Computed values

- Pca2_1 ZrO2 (111) slab in vacuum (5 cation layers), c as polar axis, peroxo groups on both surfaces from 1 additional O per 46 Å² on each: r²SCAN+rVV10 (remark: not checked against measurements; includes the effect of the field from its faces' net charge; it may have no barrier to the lower form; only metastable) excess stress per surface in the direction of the 7.17 Å cell edge (positive values tensile) 2.81 N/m, half the slab's total excess 2D stress perpendicular to the 7.17 Å lattice vector (tensile positive) 4.10 N/m, absolute excess shear stress per surface along the 7.17 Å lattice vector 1.17 N/m